Calculated properties

1. amorphous In-Ga-Zn oxide (In:Ga:Zn = 1:3:6), O atom (bonded to 4 Zn at 1.94 to 2.05 Å), defect-free, quenched sample 3: LAK on r²SCAN geometries (remark: such values missed their lab check; a learned potential made the glass) NQCC C_Q for ¹⁷O -2.64 MHz